Calculated properties

amorphous Y2Si2O7 network, reaction Si-O + NH3 → Si-NH2 + H-O of one molecule with one Si-O bond, at one typical 1.67 Å bond of the attacked SiO4 unit, leaving O shared by 2 Si with a bond angle of 123°, transition-state values by r2SCAN+rVV10 (remark: a learned potential made the glass; other bonds change too) => separation between the Si under attack and the departing O 2.27 Å, internuclear distance r between the attacked silicon and the nitrogen of the attacking molecule 1.90 Å, distance of the transferred hydrogen atom from the molecule's nitrogen atom 1.02 Å, O···H distance (leaving atom to transferred atom) 1.87 Å